DFT results

amorphous oxide with a metal composition of In:Ga:Zn = 4:1:1, O atom (bonded to 2 In, 1 Ga and 1 Zn; 3.07 Å from the defect) at an O vacancy holding two H (charge +2; as one H on metal and a hydroxyl; the missing O was bonded to 3 In; nearest metals In at 2.1 Å, In at 2.1 Å, In at 2.2 Å, In at 3.0 Å and In at 3.5 Å) | LAK on r2SCAN geometries (remark: such values missed their lab check; a learned potential made the glass; the structure isn't a minimum in HSE06; the sign means little, as η is near 1) | ¹⁷O quadrupole coupling constant (C_Q): -2.62 MHz
B1 PbS, point defect Mo_Pb | r2SCAN+rVV10 with HSE06 band edges (remark: spin-orbit coupling matters here, and is left out; less sure for a partly filled d or f shell; a charge may not be stable; this method missed its lab check) | transition level (4+/3+) above Ev: 0.07 eV | transition level (4+/3+) below Ec: 0.74 eV | triple donor level (3+/2+) above Ev: 0.08 eV | triple donor level (3+/2+) below Ec: 0.72 eV | double donor level (2+/1+) above Ev: 0.12 eV | double donor level (2+/1+) below Ec: 0.69 eV
baddeleyite (ZrO₂), point defect C_O, O site, CN = 3 (Zr), d_avg = 2.09 Å, M = 2 μB (q = +2), 1 μB (q = +1), metastable at q = +2 | r2SCAN + one-dimensional multiphonon theory with HSE06 coupling (remark: one charge is never the lowest (negative U); other routes probably dominate; such values missed their lab check badly, and real capture can be far faster) | direct multiphonon electron capture cross-section at 300 K, charge state +2: 1.2e-18 cm²
Ge(100)-(2×1), with one H on each dimer atom, reaction Ge-H* + AlCl3 → Ge-AlCl2* + HCl (ligand exchange on a hydrogen-ended surface), 1.28 nm² cell | HSE06-D3(BJ)//r2SCAN+rVV10 (remark: not checked against measurements; other bonds change too) | E(separated products) − E(separated reactants): 0.52 eV | reaction energy ΔE, separated reactants → adsorbed products (before desorption): -0.09 eV | energy cost of desorbing the gaseous product from the surface: 0.61 eV
monoclinic Ga₂O₃, V_O–In_Ga pair, charge +1, spin 1/2, on the Ga site with 4 O at a mean 1.84 Å and the O site with 3 Ga at a mean 1.91 Å, about Cs symmetry, nucleus: Ga with 4 O at 1.82 to 1.92 Å, 5.6 Å from the atom with the most spin | r2SCAN on HSE06 geometries (remark: this charge is never the stable one) | ⁶⁹Ga quadrupolar coupling constant CQ: 23.4 MHz | Voronoi spin population of the atom: 0.003 electrons
4H-SiC, point defect Cl_C, 4H, on C(h), q = 0, 2S = 1, n_def = 1 × 10^20 cm^-3 | HSE06 (partly with r2SCAN force constants) + T-matrix and Boltzmann transport (remark: the same calculation in r2SCAN missed its lab check; leaves out scattering by the defect's spin or reorientation; from a small supercell, whose images affect the defect strongly) | mean phonon relaxation rate due to defect scattering at 2 THz: 0.19 ns⁻¹ | mean phonon relaxation rate due to defect scattering at 3 THz: 1.3 ns⁻¹ | mean phonon relaxation rate due to defect scattering at 4 THz: 5.6 ns⁻¹ | mean phonon relaxation rate due to defect scattering at 6 THz: 120 ns⁻¹ | mean phonon relaxation rate due to defect scattering at 8 THz: 170 ns⁻¹ | mean phonon relaxation rate due to defect scattering at 12 THz: 110 ns⁻¹
quartz (SiO₂) (space group P3₂21, no. 154), Mg_Si–Ga_Si pair, minimum-energy configuration at every charge state | DD-r2SCAN (remark: the pair may not be bound; not checked against measurements) | relaxation volume for q = -2, EF at the VBM: 24.4 Å³ | relaxation volume in charge state -2 with the Fermi level at the conduction band minimum: -16.9 Å³
wet chemical oxidation of the Ga-As bond in GaAs (cluster model Ga(OH)₂(H₂O)-AsH₂) by aqueous H₂O₂, 1 extra explicit H2O, etchant concentration 1 mol/L, multi-step oxidative route | ωB97M-V/SMD//B3LYP-D4 (remark: this method missed its lab check; includes the metal's uptake of water; the metal may hold too few waters) | Gibbs energy of the first transition state relative to the separated reactants (Ga-O forms and Ga-O breaks, 25 °C): 39.8 kJ/mol | ΔG(INT1) at 25 °C relative to separated reactants (scissile bond intact, incoming non-water ligand coordinated to the metal): 27.0 kJ/mol | ΔG‡ of TS2 (3 H transfers) measured from the separated reactants at 25 °C: 87.9 kJ/mol | G_rel of intermediate 2 after coordination of a new non-water ligand to the metal and before bond cleavage (25 °C, reference: separated reactants): 38.5 kJ/mol
[TiO(C₃H₂O₄)(OH)₂]²⁻ + C₃H₄O₄ ⇌ [Ti(C₃H₂O₄)₂(OH)₂]²⁻ + H₂O in water, ligand, in any protonation state: malonate | ωB97M-V/SMD//B3LYP-D4 with no outer waters (remark: not checked against measurements, and ωB97M-V/SMD's mean absolute error on binding constants is 9.3 log units) | log K at 25 °C: 13.2 | ΔrG° at 25 °C: -75.4 kJ/mol
OH-terminated α-Al₂O₃(0001) with 15.3 bridging OH nm⁻², band of the rock of CH3 bonded to Al (the higher in wavenumber of 2 such; 2 modes per cell) at the reacting site after the step O-SiMe3* + AlMe3 → O-AlMe2* + SiMe4 (earlier: SiMe3(NMe2) binds at O-H and loses NMe2 as HNMe2), computational cell 1.4 nm² in area | rev-vdW-DF2 (remark: not checked against measurements; the product may have lower forms) | absolute IR intensity A per cell (E-field perpendicular to the surface): 14 km/mol
fcc Ir Σ3(111)[11̄0] symmetrical tilt grain boundary with Mg solute, one solute per 0.77 nm² of boundary area | PBEsol (remark: only its sign in r2SCAN was checked against measurements) | solute-induced change in the work of separation per solute atom in the Rice-Wang model, lowest-energy site on either fracture surface (negative = embrittling): -0.64 eV
a-GaZnO (Ga:Zn = 2:1), Ga atom (bonded to 4 O; 2.67 Å from the defect) at an O vacancy (charge +2; the missing O was bonded to 3 Ga; nearest metals Ga at 2.3 Å, Ga at 2.4 Å, Ga at 2.7 Å, Zn at 2.9 Å and Ga at 3.1 Å) | LAK on r2SCAN geometries (remark: such values missed their lab check; a learned potential made the glass; includes a lasting rearrangement of the glass) | ⁷¹Ga quadrupole coupling constant (C_Q): -20.5 MHz
monoclinic HfO2 (space group P21/c), Ba on Hf's site next to Ta on Hf's site, charge 0, spin 1/2, about C1 symmetry, nucleus: Ba with 8 O at 2.41 to 3.28 Å, part of the defect, 4.42 Å from the atom with the most spin | HSE06 (remark: this charge is never the stable one; the isotropic part lacks core polarization) | isotropic ¹³⁷Ba hyperfine coupling a: 85.9 MHz | anisotropic ¹³⁷Ba hyperfine parameter b (A∥ = a + 2b): 27.8 MHz
MoP (space group P-6m2), Nb migration by the vacancy mechanism, on Mo's site, paired with a vacancy of Mo | RPBE on r2SCAN geometries (remark: not checked against measurements; a structure wasn't relaxed in its final electronic state; activation energies built on it missed their lab check) | barrier to migration parallel to the (001) plane: 3.89 eV | upper limit on the migration energy for diffusion in all three dimensions: 5.13 eV | maximum saddle-point energy of the dopant-moving jumps, with the lowest dopant–vacancy pair as zero: 3.65 eV
amorphous oxide with a metal composition of In:Ga:Zn = 4:2:3, metal atom (of those within 4 Å) whose 1s level changes most at an O vacancy (charge +2) | HSE06 on r2SCAN geometries (remark: such values missed their lab check, which had only other elements; a learned potential made the glass; some sites include a lasting rearrangement of the glass) | ¹¹⁵In NMR quadrupolar coupling magnitude abs(C_Q), averaged over 11 In sites: 260 MHz | min abs(C_Q) for ¹¹⁵In over 11 sites where that atom is In: 181 MHz | largest absolute ¹¹⁵In quadrupole coupling constant C_Q among 11 sites where the atom is In: 385 MHz | site-to-site variation in the absolute ¹¹⁵In quadrupole coupling constant C_Q (1σ, 11 indium sites): 60 MHz | site-averaged magnitude of C_Q for ¹¹⁵In coordinated to 4 O (4 sites): 240 MHz | site-averaged magnitude of C_Q for ¹¹⁵In coordinated to 5 O (7 sites): 271 MHz
luzonite-type Ga₃AlAs₄, point defect Mo_Ga, atomically ordered alloy | HSE06 | zero-phonon line (ZPL) for hole capture at q = 0: 0.85 eV | lattice reorganization energy λ (h⁺ capture, initial q = 0): 0.09 eV | peak emission energy Eem for hole capture at charge 0 (if radiative): 0.77 eV | emission linewidth at 300 K for hole capture by the 0 charge state: 0.16 eV
Cd_In-substituted γ-InSe (R3m) at an Cd fraction of 6.25% on the In site, 1.1×10²¹ cm⁻³, bulk, supercell with neutral dopants, site next to 3 Se and 1 In in the lower (−z) half-layer, fixed undoped r2SCAN+rVV10 lattice, Wyckoff site symmetry 3m, spin-orbit coupling omitted | r2SCAN on r2SCAN+rVV10 geometries (remark: not checked against measurements; another form is close in energy, and other methods may prefer it) | valence-band shift ΔEv relative to the undoped crystal, aligned at the host cores: 0.157 eV | valence-band-edge spectral weight after doping: 95 % | VBM weight on Cd: 2.6 % | VB edge exchange splitting (minority spin minus majority spin): 0.054 eV | dopant-induced CB edge shift (host-core reference): 0.094 eV | unfolded spectral weight of the conduction band minimum: 95 %
tetragonal SrTiO₃ (space group I4/mcm, no. 140), point defect Ir_Ti, total spin moment of 1 μB in the 0 charge state and 0 μB in the -1 charge state | HSE06 (remark: depends on the cell's size; may include a distortion of the host itself; such values missed their lab check) | relaxation energy in charge state 0, from the equilibrium geometry of charge state -1: 0.80 eV | SHR in charge state 0, from the geometry of charge state -1: 14 | effective phonon frequency ħΩ for charge state 0 in the 0/-1 configuration coordinate diagram: 48 meV | relaxation energy in charge state -1, from the equilibrium geometry of charge state 0: 0.80 eV | SHR in charge state -1, from the geometry of charge state 0: 13 | effective phonon frequency ħΩ for charge state -1 in the 0/-1 configuration coordinate diagram: 50 meV
Cl-covered Si(111) with one Cl adsorbed on each first-layer Si atom, one impact of a neutral 50 eV Ar atom, impinging along the normal, aimed 0.1 Å from the highest Si, with the line 0.10 Å from an Cl atom 2.1 Å over the top and 0.10 Å from an Si atom in the top level, surface at 0 K, at maximum projectile force | PBEsol on r2SCAN geometries (remark: not checked against measurements; one trajectory, not a mean) | potential energy U, with U = 0 for the slab at rest and the projectile infinitely far away: 25.75 eV
amorphous oxide with a metal composition of In:Ga:Zn = 1:1:4, O atom (bonded to 1 Ga and 3 Zn; to 1 Ga and 2 Zn without the defect; 3.44 Å from the defect) at interstitial H (charge +1; as a hydroxyl; nearest metals Zn at 2.4 Å, Zn at 2.4 Å, Zn at 2.5 Å, Zn at 2.7 Å and In at 2.7 Å) | r2SCAN (remark: such values missed their lab check; a learned potential made the glass) | ¹⁷O quadrupole coupling constant (C_Q): 1.64 MHz | electric field gradient asymmetry parameter: 0.21
clean Co(0001), C atom (bonded to H and 2 C) of intact adsorbed PhSH, adsorbed at an areal density of 1.19/nm² | r2SCAN ΔSCF on r2SCAN+rVV10 geometries (remark: its lab check passed, but had no case like this; at best metastable, as a reacted form is lower) | BE(C 1s) relative to the Fermi edge with single-line experimental calibration: 284.69 eV
amorphous oxide with a metal composition of In:Ga:Zn = 1:4:1, O atom (of a hydroxyl; neighbours Ga at 1.97 Å (which has 4 O), Ga at 2.04 Å (4 O), Zn at 2.09 Å (4 O); H at 1.002 Å; 1.0 Å from the defect) at interstitial H (charge -1; as a hydroxyl; nearest metals Ga at 2.3 Å, Zn at 2.6 Å, Ga at 2.6 Å, In at 2.8 Å and Zn at 2.9 Å) | r2SCAN (remark: such values missed their lab check; a learned potential made the glass; metals trap two of the electrons, and in HSE06 such forms are almost never as stable as charge +1; includes a lasting rearrangement of the glass) | ¹⁷O quadrupole coupling constant (C_Q): -4.37 MHz | electric field gradient asymmetry parameter: 0.79
wurtzite GaN, Nᵢ–Al_Ga pair, charge 0, C1 symmetry, local vibrational mode: the 4th highest of 6, in a phonon gap | r2SCAN (remark: its lab check passed, but had no case like this) | ν_harm: 403 cm^-1 | harmonic wavenumber ν̃ with one nitrogen-14 atom 1.37 Å from the defect's nitrogen replaced by nitrogen-15: 398 cm^-1
initially bare anatase TiO2(001), after replacing 1.6 O per nm² by S, 1.28 nm² cell | r2SCAN+rVV10 (remark: from a provisional projection; the starting surface has a lower form) | mean ICOHP of the intact Ti–O back bonds before modification, for surface Ti bonded to 1 S of the added atoms: -4.46 eV | final-state average ICOHP of the unbroken back bonds to O of surface Ti atoms having 1 added S neighbors: -4.60 eV
the aqueous oxidation of the Ge-Ge bond of GeH2(GeH3)-GeH3 (a cluster model of germanium) by H2O2, 6 further explicit waters, etchant at 1 mol/L, one-step oxidation | ωB97M-V/SMD//B3LYP-D4 (remark: this method missed its lab check; ωB97M-V's barriers for Ge and SiGe are far above those from measured etch rates) | gas-phase electronic term ΔE‡_gas of the Gibbs energy of activation at 25 °C: 111.4 kJ/mol | continuum solvation contribution to ΔG‡ at 25 °C: 12.8 kJ/mol | ΔZPVE term in ΔG‡ (25 °C): 0.4 kJ/mol | ΔH‡_thermal (25 °C, excl. ZPE): 1.1 kJ/mol | activation entropy term −TΔS‡ at 25 °C: 52.1 kJ/mol
VN (space group P6̄m2, no. 187), Niᵢ diffusion | optB86b-vdW on r2SCAN geometries (remark: not checked against measurements) | energy barrier for migration parallel to [001]: 2.96 eV | barrier to long-range 3D migration: 2.96 eV | dissolution energy of Ni at the rate-limiting saddle point (reference: bulk nickel): 10.27 eV
parallel bilayer GaS with AbbA BccB stacking, biaxial strain of +4%, stacking sequence read from the bottom up, capital letters denote anions | optB86b-vdW (remark: not checked against measurements) | VBM relative to the vacuum level above: -5.952 eV | conduction band minimum relative to the top vacuum level: -4.700 eV
amorphous oxide with a metal composition of In:Ga:Zn = 1:1:2, O atom (bonded to 1 Ga and 3 Zn at 1.91 to 2.07 Å), undefected host, quenched structure no. 8 | r2SCAN (remark: such values missed their lab check; a learned potential made the glass; the sign means little, as η is near 1) | ¹⁷O quadrupole coupling constant (C_Q): -3.23 MHz | electric field gradient asymmetry parameter: 0.97
Cl at the Σ9 symmetric tilt GB in bcc W with boundary plane (114) and tilt axis [11̄0], interstitial solute, areal density 1.17 nm⁻² | r2SCAN | minimum Cl-W distance: 2.35 angstrom | net atomic charge of the Cl solute from Bader analysis: -0.94 e | additional expansion perpendicular to the boundary plane vs. the clean boundary: 0.11 angstrom
α-GeSe, vanadium-for-germanium substitution, best-case growth conditions for incorporation, μ_V = -1.89 eV and μ_Ge = 0 eV with the elemental standard states as zero | r2SCAN+rVV10 with HSE06 band edges (remark: not checked against measurements) | formation energy at the VBM for charge state 0: 1.24 eV | formation energy at the VBM for charge state -1: 2.58 eV | formation energy at the VBM for charge state -2: 3.92 eV | formation energy for EF in the middle of the band gap: 1.24 eV
YAl3N4 (space group Cm), Nb on Al's site, an ordered alloy, on the 2a site with 4 N neighbours at a mean 1.95 Å | DD-RSH-CAM (remark: less sure for a partly filled d or f shell) | double donor level (2+/1+) above Ev: 2.85 eV | double donor level (2+/1+) below Ec: 1.41 eV | donor level (1+/0) above Ev: 3.30 eV | donor level (1+/0) below Ec: 0.96 eV
PtAl₂ (space group Fm3̄m, no. 225), point defect Cᵢ, C on the Pt site with the host atom pushed off it, p(CH₄) = p(H₂) = 1 bar, assuming no compound formation | r2SCAN+rVV10 on rescaled r2SCAN geometries (remark: not checked against measurements; the lowest interstitial has a host atom off its site, which may take a high barrier to reach; in the undisturbed crystal it would dissolve less, bind to vacancies more strongly and perhaps move faster) | base-10 logarithm of the solid solubility of carbon at 100 °C in atoms per matrix atom: -33.4 | base-10 logarithm of the solid solubility of carbon at 400 °C in atoms per matrix atom: -15.5 | base-10 logarithm of the solid solubility of carbon at 800 °C in atoms per matrix atom: -6.9